Task: estimate the PBEsol result for the (100) face of ScHf₂Zn₉ (space group C2/m) (8.4 Å slab).
Answer: mean density of states in a window of roughly ±0.2 eV centred on E_F 0.622 states/eV per atom

Task: estimate the WC result for the (010) face of BaAg₅Ga₂ (space group Immm) (11.3 Å slab) (remark: doubtful).
Answer: mean density of states in a window of roughly ±0.2 eV centred on E_F 0.526 states/eV per atom

Task: estimate the GAM result for the (112̄0) face of SrMgZn₂Ge₂ (space group P3̄m1) (6.4 Å slab).
Answer: mean density of states in a window of roughly ±0.2 eV centred on E_F 0.550 states/eV per atom

Task: estimate the HSE06 result for the (10-10) surface of TaWN (space group P31m) (4.5 Å film).
Answer: mean density of states in a window of roughly ±0.2 eV centred on E_F 0.732 states/eV per atom

Q: What does PBEsol give for the (010) surface of Zr2TiRuN4 (space group P21/m) (4.8 Å film)?
A: The mean density of states in a window of roughly ±0.2 eV centred on E_F is 0.476 states/eV per atom.

Task: estimate the r²SCAN+SOC result for the (110) face of Ta₂NbRu₂Cu (space group P4mm) (6.4 Å slab).
Answer: mean density of states in a window of roughly ±0.2 eV centred on E_F 0.617 states/eV per atom

Task: estimate the HISS+SOC result for the (110) face of Ca₅Ag (space group P4/mmm) (10.7 Å slab) (remark: doubtful).
Answer: mean density of states in a window of roughly ±0.2 eV centred on E_F 0.907 states/eV per atom

Task: estimate the HSE06+D3(BJ) result for a 2D form of Bi₃S₄ (space group R3̄m) (number of layers: 1).
Answer: mean density of states in a window of roughly ±0.2 eV centred on E_F 0.278 states/eV per atom